[rev-vdW-DF2] parallel bilayer of CdI2-type CaCl2 on InSe in AbbA CaB stacking, sites lettered from the bottom, anions in capitals, strained to a common lattice (remark: not checked against measurements; sensitive to the choice of valence shells): relative energy (AbbA BcA stacking taken as zero) = -5.97 meV per unit cell, interlayer distance between facing atomic planes = 3.014 Å
[r²SCAN+rVV10] MgCp2 adsorbed on fluorinated monoclinic ZrO2(-111), with 18.0 F per nm², coverage 0.75 per nm², intact (remark: partly dissociated, with a bond stretched by over 18%; the surface is metastable, as it has a lower form; a bond of the surface opens): d_min(C_ads-Zr_surf) = 2.43 Å, d_min(Mg_ads-F_surf) = 1.96 Å, largest change in Mg-C bond length on adsorption = 1.730 Å, largest C-C bond length change, adsorbed minus free molecule = -0.043 Å, largest change in C-H bond length on adsorption = 0.010 Å